Computed values

Sc8Te (P-62m) | r2SCAN | phonon contribution to the Helmholtz free energy (T = 50 K) 30 meV/atom | phonon contribution to the Helmholtz free energy (T = 100 K) 27 meV/atom | phonon contribution to the Helmholtz free energy (T = 200 K) 9 meV/atom | phonon contribution to the Helmholtz free energy (T = 298 K) -20 meV/atom | phonon contribution to the Helmholtz free energy (T = 600 K) -153 meV/atom | phonon contribution to the Helmholtz free energy (T = 1000 K) -388 meV/atom